Simulation summary

amorphous SiO2 with 4.1 OH per nm², reaction O-H* + RuO4 → O-RuO3(OH)* at a full inhibitor layer of butanoic acid (bound by nPrCOOH + OH* → C4H7O2* + H2O; 3.4 per nm²), 1.45 nm² cell, gas at 10 Pa by transition-state theory on optB88-vdW//r2SCAN+rVV10 (remark: not checked against measurements; an unconfirmed saddle; one patch of a glass that a learned potential made; the product can fall back, so it assumes a further step that takes 1 s; the slab has a lower form; with estimated vibrations) -> lg(r_net / s⁻¹) per site, competing pathways excluded, T = 150 °C -27.5, lg(r_net / s⁻¹) per site, competing pathways excluded, T = 250 °C -24.6, lg(r_net / s⁻¹) per site, competing pathways excluded, T = 350 °C -22.6